{"formula": "4H-silicon carbide", "sg": "P6_3mc, #186", "case": "V(Si)-mediated Sb(Si) diffusion, path: the lowest for long-range travel within one plane, charge +1", "xc": "DFT (r2SCAN)", "remark": "a rival form or path lies close; the supercell may bias an open shell's anisotropy; not checked against measurements", "lowest eigenvalue of the saddle-point elastic dipole tensor relative to the orientation-averaged ground state (positive for lattice expansion) [eV]": 5.8, "ΔP_2 (ΔP_1 ≤ ΔP_2 ≤ ΔP_3), principal values of the saddle-point elastic dipole minus the orientation-averaged ground-state dipole, positive = expansive [eV]": 9.3, "largest principal value of the saddle-point elastic dipole tensor relative to the orientationally averaged ground-state dipole tensor (positive for lattice expansion) [eV]": 33.1}